compound	space group	case	method	EA [eV]	measured
(11-20)-oriented wurtzite GaP surface	P63mc	3.8-Å-thick slab	PBEsol+D3(BJ)	3.93	GaP (F-43m): electron affinity = 4 eV (300 K)
GeTi2O6	C2	(001) surface, 5.9 Å film	DFT-PBEsol	3.58	-